DFT results

r2SCAN+rVV10 with HSE06 band edges predicts that MoTeS on MgPSe3 (remark: this method failed a lab check: barrier for holes) has an E_v(MgPSe3) - E_v(MoTeS) of -0.394 eV.

r2SCAN+rVV10 with HSE06 band edges gives a bilayer with ZnPS3 on top of PtSeS (remark: this method failed a lab check: barrier for holes) an E_v(PtSeS) - E_v(ZnPS3) of 0.0810 eV.

r2SCAN+rVV10 with HSE06 band edges gives HfSeS on antimonene (remark: this method failed a lab check: barrier for holes) an E_v(antimonene) - E_v(HfSeS) of 1.13 eV.

r2SCAN+rVV10 with HSE06 band edges gives a bilayer with WSeS on top of PdSe2 (remark: this method failed a lab check: barrier for holes) an E_v(PdSe2) - E_v(WSeS) of -0.0707 eV.

r2SCAN+rVV10 with HSE06 band edges predicts that a bilayer with Mo0.75W0.25Te2 on top of WSTe (remark: this method failed a lab check: barrier for holes) has an E_v(WSTe) - E_v(Mo0.75W0.25Te2) of 0.339 eV.

r2SCAN+rVV10 with HSE06 band edges gives a bilayer with MoSTe on top of InSe (remark: this method failed a lab check: barrier for holes) an E_v(InSe) - E_v(MoSTe) of -1.65 eV.

r2SCAN+rVV10 with HSE06 band edges predicts that a bilayer with HfSe2 on top of Mo0.75W0.25S2 (remark: this method failed a lab check: barrier for holes) has an E_v(Mo0.75W0.25S2) - E_v(HfSe2) of -0.267 eV.

r2SCAN+rVV10 with HSE06 band edges gives a bilayer with PtSeS on top of PtSTe (remark: this method failed a lab check: barrier for holes) an E_v(PtSTe) - E_v(PtSeS) of 1.40 eV.